Task: estimate the r2SCAN meta-GGA result for CsBa₂Ni₂H₁₁ (I4/mmm, no. 139).
Answer: energy above hull 22 meV/atom, cohesive energy 2.85 eV/atom and density 4.00 g/cm³